Computed values

[HSE06@PBE] monoclinic Ga6PAs5 (Cm): calculated band gap = 1.13 eV
[r2SCAN+rVV10] BAs (P63/mmc), -1% biaxial strain in the (0001) plane: total energy per atom referenced to zero strain = 5.555 meV/atom, mean biaxial stress (tension positive) = -4.873 GPa
[GGA-PBE] smithsonite (zinc carbonate), (10-10) biaxial strain, ε_∥ = -3%, ε_⊥ = 0: nearest-neighbor distance averaged over all atoms = 1.445 Å, minimum first-shell distance around Zn = 2.070 Å, distance from zinc to the furthest atom in its first coordination sphere = 2.122 Å
[GGA-PBE] orthorhombic Nb3CrP3 (Cmcm): ΔE_f = -0.77 eV/atom
[GGA-PBE] wurtzite aluminum phosphide (P63mc): ρ_calc = 2.307 g/cm^3, nearest-neighbor distance averaged over all atoms = 2.381 Å, unit-cell edge length a = 3.886 Å, c lattice constant = 6.380 Å, avg. NN distance at the Al site (4 neighbors) = 2.384 Å [observed: AlP (cubic, F-43m): density 2.4 g/cm³ (300 K)]
[HSE06@PBE] hexagonal LuGaO3 (P63/mmc), +1.5% [0001]/[11-20] shear strain: calculated lowest direct band-gap energy E_dir = 4.272 eV
[SevenNet-0+D3(BJ) (machine-learned potential)] Mg2HfSiO6 (R3): G_H = 86.78 GPa, Young's modulus (Voigt–Reuss–Hill average) = 220.5 GPa, elastic stiffness constant C11 = 334.9 GPa, elastic stiffness constant C12 = 145.9 GPa, elastic stiffness constant C13 = 79.10 GPa, elastic stiffness constant C33 = 217.6 GPa
[optB88-vdW] KAgF3 (I4/mcm): electronic density of states near the Fermi level (within about 0.2 eV) = 0.249 states/eV per atom